## Sn5Ag2 (space group C2/m)
LDA results
density of states N(E) averaged over approximately EF ± 0.2 eV: 0.439 states/eV per atom

## GeC (space group P-4m2), on the lattice of SiC
MS-B86bl results
density of states N(E) averaged over approximately EF ± 0.2 eV: 0.280 states/eV per atom

## TaTiO4 (space group I-4m2), (001) plane strained biaxially by -0.8%
r²SCAN results
density of states N(E) averaged over approximately EF ± 0.2 eV: 0.408 states/eV per atom
spin polarisation in the vicinity of the Fermi level: 84.14 %
largest local magnetic moment (spin contribution): 0.686 μ_B
strain energy per atom: 1.773 meV per atom
mean biaxial stress (tension positive): -2.484 GPa

## Ta2TiS2Se4 (space group P3m1)
TM results
density of states N(E) averaged over approximately EF ± 0.2 eV: 0.720 states/eV per atom

## ordered ScRh2Ga0.5Al0.5 (space group P4/mmm)
rSCAN results
density of states N(E) averaged over approximately EF ± 0.2 eV: 0.122 states/eV per atom

## InNb7 (space group Cmmm), P = 3 GPa
PBEsol results
density of states N(E) averaged over approximately EF ± 0.2 eV: 0.756 states/eV per atom

## Ag8Co (space group I4/mmm)
vdW-DF-cx results
density of states N(E) averaged over approximately EF ± 0.2 eV: 0.643 states/eV per atom
spin polarisation in the vicinity of the Fermi level: -59.46 %
largest local magnetic moment (spin contribution): 1.724 μ_B

## SrZn2 (space group Fd-3m)
SCAN results
density of states N(E) averaged over approximately EF ± 0.2 eV: 0.624 states/eV per atom

## Zr4NiGaN2 (space group P-6m2), on the lattice of Ti4NiGaN2
PBEsol results
density of states N(E) averaged over approximately EF ± 0.2 eV: 0.544 states/eV per atom

## ordered SrMn2Si1.5Ge0.5 (space group Amm2), P = 2 GPa
PBEsol results
density of states N(E) averaged over approximately EF ± 0.2 eV: 0.597 states/eV per atom
spin polarisation in the vicinity of the Fermi level: -30.58 %
largest local magnetic moment (spin contribution): 1.972 μ_B

## D022 VAl3 (space group I4/mmm), +1.2% shear strain between [100] and [001]
r²SCAN-L results
density of states N(E) averaged over approximately EF ± 0.2 eV: 0.232 states/eV per atom
avg. Fermi velocity vF: 1.985 10⁵ m/s
strain energy per atom: 0.668 meV per atom
shear stress: 1.383 GPa

## BiZnPd5 (space group P4/mmm), (001) plane strained biaxially by +2%
PBEsol results
remark: doubtful
density of states N(E) averaged over approximately EF ± 0.2 eV: 0.605 states/eV per atom
strain energy per atom: 4.293 meV per atom

## Ga2Co4TaMg (space group P4/mmm)
OFR2 results
density of states N(E) averaged over approximately EF ± 0.2 eV: 0.514 states/eV per atom
spin polarisation in the vicinity of the Fermi level: 65.49 %
largest local magnetic moment (spin contribution): 0.420 μ_B

## CsCl-type CdO
r²SCAN results
density of states N(E) averaged over approximately EF ± 0.2 eV: 0.285 states/eV per atom
avg. Fermi velocity vF: 1.462 10⁵ m/s

## HfPtNi2Al4 (space group R3m), on the lattice of TiPtNi2Al4
HSE06 results
density of states N(E) averaged over approximately EF ± 0.2 eV: 0.371 states/eV per atom

## ordered Hf0.25Zr0.25Ti0.5N (space group R3m), P = 9 GPa
PBEsol results
density of states N(E) averaged over approximately EF ± 0.2 eV: 0.324 states/eV per atom

## Ni2RhW (space group I4/mmm), -1.5% biaxial (100) strain at constant perpendicular cell length
r²SCAN results
density of states N(E) averaged over approximately EF ± 0.2 eV: 0.641 states/eV per atom
avg. Fermi velocity vF: 3.549 10⁵ m/s
strain energy per atom: 10.85 meV per atom
mean biaxial stress (tension positive): -9.691 GPa

## ordered Hf0.125Zr0.875 (space group Immm)
SCAN+rVV10 results
density of states N(E) averaged over approximately EF ± 0.2 eV: 1.005 states/eV per atom

## PdNiLa4N4 (space group Cmmm), (001) plane strained biaxially by +3.6%
GAM results
density of states N(E) averaged over approximately EF ± 0.2 eV: 0.244 states/eV per atom

## VZnGa2 (space group I-4m2)
LAK results
density of states N(E) averaged over approximately EF ± 0.2 eV: 0.425 states/eV per atom
avg. Fermi velocity vF: 4.308 10⁵ m/s

## Au6MnHf (space group C2/m), +3.6% uniaxial deformation along [010]
OFR2 results
density of states N(E) averaged over approximately EF ± 0.2 eV: 0.399 states/eV per atom
spin polarisation in the vicinity of the Fermi level: -9.70 %
largest local magnetic moment (spin contribution): 4.111 μ_B

## Sn4Ag2Au (space group C2/m), (001) plane strained biaxially by -3%
vdW-DF2 results
density of states N(E) averaged over approximately EF ± 0.2 eV: 0.383 states/eV per atom

## In2Ga2AsSb3 (space group R-3m), -1.5% uniaxial strain along [0001]
r²SCAN results
remark: doubtful
density of states N(E) averaged over approximately EF ± 0.2 eV: 0.562 states/eV per atom

## PtZrSe2Te2 (space group P-3m1)
v2-sregTM results
density of states N(E) averaged over approximately EF ± 0.2 eV: 0.217 states/eV per atom